Computed values

## LaSbN2Cl2 (Pmm2)
PBE+D3(BJ) results
calculated bandgap energy: 0.00 eV

## BiInCs2BrCl5 (I4mm)
HSE06@PBE results
calculated bandgap energy: 1.91 eV

## SiGe7 (Amm2)
MS2 results
calculated bandgap energy: 0.00 eV

## cubic cesium lead trichloride, -0.8% (111) biaxial strain
GW (G0W0@PBE) results
calculated bandgap energy: 3.14 eV

## MnLi2N2 (P-3m1), under uniaxial strain of -1.5% in the [1-100] direction
LAK results
calculated bandgap energy: 1.22 eV

## Ga2TeSe, sheet, +1% biaxial strain in its plane
LDA results
calculated bandgap energy: 1.15 eV

## Ge3Hf3N8 (P-6), +1% (0001) biaxial strain
WC results
calculated bandgap energy: 1.46 eV

## Sc3GaO6 (R3)
PBEsol results
calculated bandgap energy: 4.18 eV

## Al4Ga3P7 (R3m), ordered R3m structure with 43% unlike-atom pairs
HSE06 results
calculated bandgap energy: 2.25 eV

## ZnMgBr4, nanosheet
PBEsol results
calculated bandgap energy: 3.53 eV

## silicon(IV) sulfide (SiS2) (I-42d), at the lattice parameters of GeS2
HSE06@PBE results
calculated bandgap energy: 4.36 eV

## VZr11O24 (Pmm2), +3% (001) biaxial strain
HSEsol results
calculated bandgap energy: 2.75 eV